Simulation summary

Calculations on AgCoLa (Pmma, no. 51) with r2SCAN meta-GGA yield a 4d-projected electron count per Ag site in the occupied bands of 9.8 and a mean energy of the filled silver 4d states measured from the Fermi level of -5.20 eV.

Calculations on LaUO2CN2 (Cm, no. 8) with r2SCAN meta-GGA yield a 5f-projected electron count per U site in the occupied bands of 3.1, a U 5f-band center vs. VBM (occupied states) of -0.53 eV, a 2p-projected electron count per C site in the occupied bands of 1.9, a C 2p-band center vs. VBM (occupied states) of -7.79 eV, a 2p-projected electron count per O site in the occupied bands of 4.7 and an O 2p-band center vs. VBM (occupied states) of -5.50 eV.

With r2SCAN+rVV10, we obtain for C15H13N3O2 (Pc, no. 7) a 2p-projected electron count per N site in the occupied bands of 2.7 and a N 2p-band center vs. VBM (occupied states) of -6.16 eV.

With r2SCAN meta-GGA, we obtain for Sc4AuZn3 (P4/mmm) a 3d-projected electron count per Sc site in the occupied bands of 2.1, a mean energy of the filled scandium 3d states measured from the Fermi level of -1.75 eV, a 5d-projected electron count per Au site in the occupied bands of 9.6, a mean energy of the filled gold 5d states measured from the Fermi level of -5.24 eV, a 3d-projected electron count per Zn site in the occupied bands of 9.9 and a mean energy of the filled zinc 3d states measured from the Fermi level of -7.27 eV.

Calculations on InCsI4 (P21/c, no. 14) with r2SCAN+rVV10 yield a 5p-projected electron count per Cs site in the occupied bands of 6.0, a Cs 5p-band center vs. VBM (occupied states) of -7.57 eV, a 5s-projected electron count per In site in the occupied bands of 1.0, an In 5s-band center vs. VBM (occupied states) of -5.80 eV, a 5p-projected electron count per In site in the occupied bands of 1.7 and a 5p-projected electron count per I site in the occupied bands of 5.3.

Calculations on Nb2FeNiSn2 (I-42d) with r2SCAN meta-GGA yield a 5s-projected electron count per Sn site in the occupied bands of 1.3, a Sn 5s-band center vs. VBM (occupied states) of -7.94 eV, a 5p-projected electron count per Sn site in the occupied bands of 3.0 and a Sn 5p-band center vs. VBM (occupied states) of -2.84 eV.

With r2SCAN meta-GGA, we obtain for V12NiGa3 (Pmmm) a 4p-projected electron count per Ga site in the occupied bands of 2.7 and a mean energy of the filled gallium 4p states measured from the Fermi level of -2.95 eV.

With r2SCAN meta-GGA, we obtain for In12Ir6Sr (R-3m, no. 166) a 5d-projected electron count per Ir site in the occupied bands of 8.2, a mean energy of the filled iridium 5d states measured from the Fermi level of -2.23 eV, a 5s-projected electron count per In site in the occupied bands of 1.1, a mean energy of the filled indium 5s states measured from the Fermi level of -5.84 eV, a 5p-projected electron count per In site in the occupied bands of 2.0 and a mean energy of the filled indium 5p states measured from the Fermi level of -3.48 eV.

With r2SCAN+rVV10, we obtain for Cs2HgSnI4 (C2/m) a 5p-projected electron count per Sn site in the occupied bands of 1.6, a 5p-projected electron count per I site in the occupied bands of 5.5 and an I 5p-band center vs. VBM (occupied states) of -1.60 eV.

Calculations on Li3Sc3HfSe8 (R-3m) with r2SCAN meta-GGA yield a 3d-projected electron count per Sc site in the occupied bands of 1.6, a 5d-projected electron count per Hf site in the occupied bands of 2.6, a 4p-projected electron count per Se site in the occupied bands of 4.8 and a Se 4p-band center vs. VBM (occupied states) of -2.31 eV.

Calculations on K4Ge(P2S6)2 (C2/c) with r2SCAN+rVV10 yield a 3p-projected electron count per K site in the occupied bands of 6.0, a K 3p-band center vs. VBM (occupied states) of -12.69 eV, a 4s-projected electron count per Ge site in the occupied bands of 1.2, a Ge 4s-band center vs. VBM (occupied states) of -10.35 eV, a 4p-projected electron count per Ge site in the occupied bands of 2.2 and a 3p-projected electron count per P site in the occupied bands of 2.9.

With r2SCAN meta-GGA, we obtain for Ga3Gd5 (P4/ncc, no. 130) a 4p-projected electron count per Ga site in the occupied bands of 2.4 and a mean energy of the filled gallium 4p states measured from the Fermi level of -1.47 eV.

With r2SCAN meta-GGA, we obtain for Y4NS3 (I4/mmm) a 4d-projected electron count per Y site in the occupied bands of 1.8, a mean energy of the filled yttrium 4d states measured from the Fermi level of -3.62 eV, a 2p-projected electron count per N site in the occupied bands of 4.1, a mean energy of the filled nitrogen 2p states measured from the Fermi level of -3.69 eV, a 3p-projected electron count per S site in the occupied bands of 4.6 and a mean energy of the filled sulfur 3p states measured from the Fermi level of -5.59 eV.

With r2SCAN+rVV10, we obtain for SnCeNa2Cl8 (P2/m, no. 10) a 3p-projected electron count per Cl site in the occupied bands of 5.5 and a mean energy of the filled chlorine 3p states measured from the Fermi level of -3.12 eV.

Calculations on C2H6NiO6 (P21/c) with r2SCAN+U+rVV10 yield a 2p-projected electron count per O site in the occupied bands of 4.9 and an O 2p-band center vs. VBM (occupied states) of -3.65 eV.

Calculations on GaPtTa (F-43m, no. 216) with r2SCAN meta-GGA yield a 4p-projected electron count per Ga site in the occupied bands of 2.5 and a Ga 4p-band center vs. VBM (occupied states) of -2.54 eV.

With r2SCAN meta-GGA, we obtain for VBa4N4 (P-1, no. 2) a 5p-projected electron count per Ba site in the occupied bands of 5.9, a Ba 5p-band center vs. VBM (occupied states) of -13.79 eV, a 3d-projected electron count per V site in the occupied bands of 3.2, a V 3d-band center vs. VBM (occupied states) of -3.48 eV, a 2p-projected electron count per N site in the occupied bands of 4.4 and a N 2p-band center vs. VBM (occupied states) of -2.79 eV.

With r2SCAN+rVV10, we obtain for C22H26O4 (P-1, no. 2) a 2p-projected electron count per C site in the occupied bands of 2.8, a C 2p-band center vs. VBM (occupied states) of -4.63 eV, a 1s-projected electron count per H site in the occupied bands of 0.7, a H 1s-band center vs. VBM (occupied states) of -5.12 eV, a 2p-projected electron count per O site in the occupied bands of 4.4 and an O 2p-band center vs. VBM (occupied states) of -3.98 eV.

With r2SCAN+rVV10, we obtain for YNaTeS (R3m, no. 160) a 4d-projected electron count per Y site in the occupied bands of 1.8, a 5s-projected electron count per Te site in the occupied bands of 1.7, a Te 5s-band center vs. VBM (occupied states) of -10.28 eV, a 5p-projected electron count per Te site in the occupied bands of 4.8, a Te 5p-band center vs. VBM (occupied states) of -1.78 eV and a 3p-projected electron count per S site in the occupied bands of 4.9.

With r2SCAN meta-GGA, we obtain for ZnMgLaCa (P4mm, no. 99) a 5d-projected electron count per La site in the occupied bands of 2.8, a mean energy of the filled lanthanum 5d states measured from the Fermi level of -1.27 eV, a 4f-projected electron count per La site in the occupied bands of 0.1, a mean energy of the filled lanthanum 4f states measured from the Fermi level of -0.71 eV, a 3d-projected electron count per Zn site in the occupied bands of 10 and a mean energy of the filled zinc 3d states measured from the Fermi level of -7.12 eV.

With r2SCAN+rVV10, we obtain for CsRb2TeF (P4/mmm) a 5p-projected electron count per Te site in the occupied bands of 5.3, a Te 5p-band center vs. VBM (occupied states) of -0.51 eV, a 2p-projected electron count per F site in the occupied bands of 5.9 and a F 2p-band center vs. VBM (occupied states) of -4.16 eV.

Calculations on LaB4 (P4/mbm) with r2SCAN meta-GGA yield a 5d-projected electron count per La site in the occupied bands of 1.9, a mean energy of the filled lanthanum 5d states measured from the Fermi level of -3.78 eV, a 4f-projected electron count per La site in the occupied bands of 0.2, a mean energy of the filled lanthanum 4f states measured from the Fermi level of -2.55 eV, a 2p-projected electron count per B site in the occupied bands of 2.4 and a mean energy of the filled boron 2p states measured from the Fermi level of -4.69 eV.

Calculations on TaW4Cr (P4/mmm) with r2SCAN meta-GGA yield a 5d-projected electron count per Ta site in the occupied bands of 4.0, a mean energy of the filled tantalum 5d states measured from the Fermi level of -2.59 eV, a 5d-projected electron count per W site in the occupied bands of 4.9, a mean energy of the filled tungsten 5d states measured from the Fermi level of -2.82 eV, a 3d-projected electron count per Cr site in the occupied bands of 5.2 and a mean energy of the filled chromium 3d states measured from the Fermi level of -2.17 eV.

Calculations on AgLa5Te4 (Immm, no. 71) with r2SCAN+rVV10 yield a 4d-projected electron count per Ag site in the occupied bands of 9.7, a mean energy of the filled silver 4d states measured from the Fermi level of -5.08 eV, a 5d-projected electron count per La site in the occupied bands of 2.2, a mean energy of the filled lanthanum 5d states measured from the Fermi level of -2.48 eV, a 4f-projected electron count per La site in the occupied bands of 0.2 and a mean energy of the filled lanthanum 4f states measured from the Fermi level of -2.15 eV.